DFT results

monoclinic Nb2TaSc3C6(010) slab (space group C2/m), 9.5 Å slab; HSE06; density of states within about 0.2 eV of the Fermi level: 0.104 states/eV per atom
tetragonal Ga2Cu2Y(100) slab (space group P4/nmm), 6.1 Å slab; LDA; density of states within about 0.2 eV of the Fermi level: 0.692 states/eV per atom
monoclinic ReMo3WS10 (space group Cm), atomically thin sheet, layer count 2; r2SCAN+D3(BJ); density of states within about 0.2 eV of the Fermi level: 0.304 states/eV per atom
orthorhombic Ti3B4 (space group Immm); LDA; density of states within about 0.2 eV of the Fermi level: 0.363 states/eV per atom
orthorhombic RuNbP(010) slab (space group Pnma), 3.7 Å slab; r2SCAN+SOC; density of states within about 0.2 eV of the Fermi level: 0.907 states/eV per atom
TiTa2NbC4 (space group I-4m2), (100) surface, 4.4 Å film; r2SCAN+SOC (remark: doubtful); density of states within about 0.2 eV of the Fermi level: 0.430 states/eV per atom
tetragonal AlY8(100) slab (space group I4/mmm), 10.4 Å slab; r2SCAN; density of states within about 0.2 eV of the Fermi level: 1.513 states/eV per atom
trigonal MnS2 (space group P-3m1); LDA (VWN); density of states within about 0.2 eV of the Fermi level: 0.483 states/eV per atom; mean Fermi velocity: 2.260 10⁵ m/s; spin polarisation near the Fermi level: -33.62 %; largest spin moment on one atom: 2.781 μB [measured: MnS2 (Pa-3): ordered moment 5 μB (for Mn, 4.2 K)]
monoclinic Ca3Sr2Ba4 (space group C2/m); r2SCAN; density of states within about 0.2 eV of the Fermi level: 1.507 states/eV per atom
orthorhombic CoMo5Nb6(001) slab (space group Immm), 13.5 Å slab; PBEsol; density of states within about 0.2 eV of the Fermi level: 0.910 states/eV per atom
orthorhombic CoZr2Sc(110) slab (space group Pnma), 7.6 Å slab; vdW-DF3-opt2; density of states within about 0.2 eV of the Fermi level: 1.328 states/eV per atom
orthorhombic AlLa2Si(010) slab (space group Pmc21), 6.1 Å slab; HISS+SOC; density of states within about 0.2 eV of the Fermi level: 0.984 states/eV per atom
orthorhombic Pt2YLa(010) slab (space group Amm2), 7.6 Å slab; HISS; density of states within about 0.2 eV of the Fermi level: 0.579 states/eV per atom
hexagonal PtLuP(11-20) slab (space group P-6m2), 6.1 Å slab; PBEsol; density of states within about 0.2 eV of the Fermi level: 0.358 states/eV per atom
tetragonal Rh5Ir4(110) slab (space group I4/mmm), 11.4 Å slab; PBEsol; density of states within about 0.2 eV of the Fermi level: 1.162 states/eV per atom
CaLa4Au5 (space group P4/mmm), (110) surface, 10.4 Å film; optB88-vdW; density of states within about 0.2 eV of the Fermi level: 0.870 states/eV per atom